DFT results

Q: What does DFT-HSE06 give for NaAgZnSnS4 (No. 82) (+2% isotropic strain within the (100) plane)?
A: The lattice constant c is 12.99 Å, the density is 3.801 g/cm³, the mean distance to the nearest neighbour is 2.453 Å, the shortest distance from Zn to its first shell of neighbours is 2.377 Å, the longest distance from Zn to its first shell of neighbours is 2.378 Å and the strain normal to the (100) plane is -2.975 %.